Compound & Space group & System & Method & Remark & Result \\
\hline
HfO$_2$ in the tetragonal P42/nmc structure with Gd replacing 12.5% of the cations and F replacing 6.25% of the anions & - & σ = 0, single SQS configuration, Hf$_{28}$Gd$_4$O$_{60}$F$_4$ & r²SCAN+rVV10 & this method missed its lab check; the tetragonal cell is distorted, and is tetragonal only on average & energy relative to the polar Pca21 phase 31.7 meV per formula unit \\
HfZrO$_4$ & #7 & interstitial H atom neighboring substitutional Y on the Zr site, μ$_{tot}$(q = -1) = 1 μB, μ$_{tot}$(q = -2) = 0 μB, q = -1 in a metastable atomic configuration & DD-r²SCAN & one charge is never the lowest (negative U); such values missed their lab check & relaxation energy (charge -1, from the geometry of charge -2) 1.87 eV; Huang Rhys factor (charge -1, from the geometry of charge -2) 69; effective phonon energy (charge -1, along the -1/-2 configuration coordinate) 24 meV; relaxation energy (charge -2, from the geometry of charge -1) 2.55 eV; Huang Rhys factor (charge -2, from the geometry of charge -1) 73; effective phonon energy (charge -2, along the -1/-2 configuration coordinate) 32 meV \\
Ti(N(CH3)2)2Cl2 adsorbed on Al-terminated Al3Ti(110) precovered with 8.6 Cl per nm² & - & lateral cell area: 1.4 nm² & r²SCAN+rVV10//rev-vdW-DF2 & the same calculation in rev-vdW-DF2 missed its lab check on clean surfaces; the surface itself rearranges; may include a further rebuilding of the surface; the layer is metastable; it binds differently on the clean surface & change in adsorption energy from the clean surface (positive if weaker) 1.62 eV \\
cubic BN & - & substitutional vanadium on the B site, charge +1, spin 1/2, about D2d symmetry, nucleus: N with 3 B at 1.55 to 1.57 Å and 1 V at 1.79 Å, 1.79 Å from the atom with the most spin, mean of 4 alike & HSE06 & - & net p spin on the atom (in its PAW sphere) -0.014 electrons \\
amorphous phase of In-Ga-Zn-O with 2:1:2 cation stoichiometry & - & In atom (bonded to 5 O; to 6 O without the defect; 2.44 Å from the defect) at an O vacancy (charge +2; the missing O was bonded to 2 In and 1 Ga; nearest metals Ga at 2.0 Å, In at 2.4 Å, In at 2.4 Å, Zn at 3.1 Å and Ga at 3.3 Å) & r²SCAN & such values missed their lab check, which had only other elements; a learned potential made the glass & quadrupole coupling C_Q of ¹¹⁵In -254 MHz; field-gradient asymmetry η 0.40 \\
clean (0001) surface of β-Si$_3$N$_4$ & - & Si atom (bonded to H and 3 Cl, and to N of the surface) of intact adsorbed SiHCl3, adsorbate coverage of 0.67 per nm² & r²SCAN ΔSCF on r²SCAN+rVV10 geometries & not checked against measurements; the surface is metastable, as it has a lower form; at best metastable, as a reacted form is lower & initial-state part of the Si 2p3/2 shift (relative to Si bonded to H and 3 Cl in gaseous SiHCl3) 1.56 eV \\
calcium interstitial in amorphous SiOCN with 11% hydrogen & - & net charge 0, mean of per-cell minimum-energy sites & r²SCAN & the glass is a bond-switching model & Bader charge of Ca 1.63 e; net spin moment 0.0 μB \\
bromellite (BeO) & - & interstitial H atom neighboring substitutional B on the Be site, minimum-energy configuration at every charge state & HSE06 & not checked against measurements & relaxation volume (charge 0) 4.2 Å³; slope of the formation energy with tensile biaxial strain in the (001) plane (charge 0) -108 meV/%; slope of the formation energy with tensile strain under uniaxial stress along [100] (charge 0, minimum over orientations) -64 meV/%; slope of the formation energy with tensile strain under uniaxial stress along [100] (charge 0, maximum over orientations) 6 meV/% \\
W & #229 & ordered Sb-for-W substitution (1 per 16 W sites), neutral W$_{15}$Sb supercell, space group Pm-3m, uniaxial tension along [100], transverse stresses relaxed & r²SCAN & - & true tensile stress (at 15% tensile strain) 25.1 GPa; true tensile stress (at 17.5% tensile strain) 24.2 GPa \\
B diffusion along the Σ5(310)[001] symmetric tilt GB in bcc Mo & - & - & r²SCAN & this method missed its lab check & activation energy including any defect formation (along [001]) 2.20 eV; activation energy including any defect formation (along [1-30]) 2.20 eV; activation energy in the easiest direction minus the bulk's 0.92 eV; activation energy in the easiest direction minus the bulk's, plus the segregation energy -2.45 eV \\
single Pb adatom on the Pt(111) surface & - & - & transition-state theory on r²SCAN+rVV10 & this method missed its lab check on barriers; the program warned about an electronic state; only a scale, as the barrier is under 3 kT & rate per path of hopping in the easiest direction (400 °C) 1e+11 s⁻¹ \\
In diffusion along the coincidence interface between Rh (111) and the Al-terminated (0001) face of α-Al$_2$O$_3$ & - & 3:1 coincidence cell, rotation angle 30°, Al$_2$O$_3$ strained by -2.2% and -2.2% & r²SCAN & this method missed its lab check; an idealized interface; the cell's two interfaces act on each other across the thin layer & energy of the substitutional In above the most stable state of In there 0.09 eV; energy of the pair of substitutional In and a vacancy on Rh sites above the most stable state of In there 0.00 eV \\
zirconium incorporated at one Si lattice site 3.2 Å beneath the Mo$_3$Si(110) surface (Si-terminated) & - & - & BEEF-vdW on rescaled rev-vdW-DF2 geometries & the same calculation in rev-vdW-DF2 missed its lab check on pure metals & substitution energy (Zr taken from solid Zr, Si returned to solid Si) 2.23 eV \\
baddeleyite-type HfO$_2$ & - & interstitial H atom neighboring substitutional Sn on the Hf site, μ$_{tot}$(q = 0) = 1 μB, μ$_{tot}$(q = -1) = 0 μB, q = -1 in a metastable atomic configuration & HISS & one charge is never the lowest (negative U) & mass-weighted displacement ΔQ between the charge states (0/-1) 2.03 amu^½ Å; largest displacement of an atom between the charge states (0/-1) 0.19 Å \\
O_i in the interfacial region of HfO$_2$ on Si(001) & - & 0.7 Å into the Si from interface 1, the upper (001) face of Si against HfO2, bonded to 2 Si at charge 0, bonded to 1 Hf + 2 Si at charge -2 & HSE06 & one site in one model; shallow levels aren't counted & stable charge across the gap of Si 0.00 e \\
amorphous phase of In-Ga-Zn-O with 10:1:1 cation stoichiometry & - & In atom (bonded to 6 O; to 5 O without the defect; 2.20 Å from the defect) at an O vacancy (charge +2; the missing O was bonded to 4 In; nearest metals In at 2.1 Å, In at 2.2 Å, In at 2.5 Å, In at 2.7 Å and In at 3.0 Å) & r²SCAN & not checked against measurements; a learned potential made the glass; includes a lasting rearrangement of the glass; without the cell's charged background, about 0.2 eV higher per unit of positive charge; with the core hole its sign may differ & initial-state In 1s binding-energy shift (relative to its element's mean in the defect-free film) -0.17 eV; initial-state In 1s binding-energy shift (relative to the same atom without the defect) -0.13 eV \\
GeCl4 adsorbed on Si(111), with one H on each top Si atom & - & coverage 0.87 per nm², intact & r²SCAN+rVV10 & - & deformation energy of the surface 0.00 eV; deformation energy of the adsorbate 0.00 eV; interaction energy of the deformed adsorbate and surface -0.28 eV; nonlocal dispersion term of the adsorption energy -0.23 eV; zero-point energy change on adsorption 0.01 eV; highest harmonic wavenumber of the adsorbate 450 cm-1 \\
SiI$_3$N(C(CH$_3$)(NCH$_3$))(CH$_3$) on the Ni/Si-terminated (010) surface of NiSi (axes b < a < c) & - & - & detailed balance with unit sticking on rev-vdW-DF2 & this method missed its lab check on binding energies; a lower, chelated state may have been missed & log10 of the desorption rate constant in s⁻¹ (200 °C) 0.7; log10 of the desorption rate constant in s⁻¹ (300 °C) 4.2; log10 of the desorption rate constant in s⁻¹ (400 °C) 6.7 \\
4H-SiC & P63mc & Cl on C's site next to Ti on Si's site, 4H polytype, charge -1, spin 1, on the quasi-cubic site of C and the quasi-cubic site of Si, about Cs symmetry, nucleus: C with 4 Si at 1.87 to 1.89 Å, 4.04 Å from the atom with the most spin, mean of 2 alike & HSE06 & - & principal ¹³C hyperfine value (smallest in size) 7.05 MHz; principal ¹³C hyperfine value (middle in size) 7.31 MHz; principal ¹³C hyperfine value (largest in size) 8.54 MHz; core-polarization part of the isotropic ¹³C hyperfine coupling -0.16 MHz \\
polar orthorhombic (Pca21) ZrO2 with Mg on 3.12% of the cation sites, compensating vacancies on 1.56% of the O sites and uncompensated vacancies on 3.12% of the O sites & - & stress-free, one quasi-random Zr31MgO61 cell, uniform polarization reversal with oxygen crossing the cation planes, through Pbcm & HSE06 on r²SCAN+rVV10 geometries & not checked against measurements & switching barrier 152.2 meV per formula unit \\
clean wz-ZnO(10-10) surface & - & ordered monolayer of the phosphonic acid C6H7O3P (R-PO(OH)2 → RPO3H* + H*, R = phenyl, H* on a surface anion), surface density 2.98 molecules per nm², 1 in each cell & BEEF-vdW on rev-vdW-DF2 geometries & this kind of calculation missed its lab check; such changes were mostly too negative & change in work function on coating (the step in the vacuum level, with no band bending) -0.60 eV \\
amorphous Al$_2$O$_3$ sandwiched between TiN(001) electrodes & - & added O atom (bonded to 6 Ti at 2.16 to 2.21 Å; 4.2 Å into the electrode from the electrode's outer plane) at O on N's site (4.2 Å into the electrode from the electrode's outer plane) in a stack & r²SCAN ΔSCF & atoms' shifts narrowly missed their lab check; one small model of the interface; the stack has a lower, rebuilt form & core-level O 1s binding energy (from the Fermi level, calibrated to one measured line) 531.46 eV \\
cubic Y2O3 & Ia-3 & Sb on Y's site, on the Y site with 6 O neighbours at a mean 2.28 Å, net spin 1 μB at charge +1 and 0 μB at charge 0 & DD-r²SCAN & one charge is never the lowest (negative U) & mass-weighted displacement ΔQ between the charge states (+1/0) 2.77 amu^½ Å; largest displacement of an atom between the charge states (+1/0) 0.33 Å \\
bare tetragonal SrTiO3(001), TiO2-ended & - & ordered monolayer of the phosphonic acid C8H19O3P (R-PO(OH)2 → RPO3H* + H*, R = octyl, H* on a surface anion), surface density 4.95 molecules per nm², 3 in each cell & rev-vdW-DF2 & this kind of calculation missed its lab check; such changes were mostly too negative; a proton has passed between the heads, so the equation gives their average form & change in work function on coating (the step in the vacuum level, with no band bending) -0.75 eV \\